{"formula": "ordered Ge2.5Si1.5C", "sg": "Cm, No. 8", "case": "Sb substituting for Ge (Sb_{Ge}) (site 1 of 5), Sb doping level: 10%", "xc": "SCAN", "near-Fermi-level density of states (DOS, window half-width ≈ 0.4 eV) [states/eV per atom]": 0.102}
{"formula": "SnBiSbS4", "case": "free-standing 2D crystal", "xc": "DFT (LDA)", "remark": "doubtful", "ionization potential [eV]": 6.04}
{"formula": "ordered Sn0.2Si0.8C", "sg": "P3m1, No. 156", "xc": "HSE06@PBE", "theoretical widest DOS gap near the Fermi level EF [eV]": 1.825, "theoretical highest occupied to lowest unoccupied eigenvalue gap [eV]": 1.825}
{"formula": "zinc-blende Si0.5Ge0.5(110) surface", "sg": "F-43m, No. 216", "case": "H-terminated 7.9 Å slab", "experiment": "Si0.5Ge0.5 (alloy, amorphous): optical gap 1.45 eV (film, hydrogenated a-Si,Ge:H, about 50 at.% Ge, glow discharge, Tauc plot)", "xc": "HSEsol", "theoretical VBM–CBM gap [eV]": 1.83}